{"compound": "CaCu4Al7Pb", "space_group": "#1", "system": "distant pair", "method": "HSE06", "remark": "doubtful: the cells may differ in a second way, such as a distortion that only some of them made, so their differences needn't come from the stated change", "electronic density of states near the Fermi level (within about 0.4 eV) [states/eV per atom]": 0.235}
{"compound": "RuRh5Al6", "space_group": "#71", "method": "optB88-vdW", "electronic density of states near the Fermi level (within about 0.4 eV) [states/eV per atom]": 0.180}